Simulation summary

Calculations on a slab cut parallel to the (111) plane of Pt (about 9 Å thick, with Ni for the outermost Pt) with HISS (remark: doubtful: the cells may be in different spin or electronic states, so their differences needn't come from the stated change) yield a work function of 4.49 eV. With r²SCAN, we obtain for the point defect V_Hf^{0} in GaCuHf4 [#124] (24-atom cell) a density of states within about 0.4 eV of the Fermi level of 0.924 states/eV per atom. With LDA, we obtain for the point defect Sb_Sn in Sn2Ti3Zr3Si [#189] (16.7% Sb) a density of states within about 0.4 eV of the Fermi level of 0.641 states/eV per atom. With r²SCAN, we obtain for BiIn(010) surface [#59] (11.3 Å film) (remark: doubtful) a density of states within about 0.2 eV of the Fermi level of 0.525 states/eV per atom.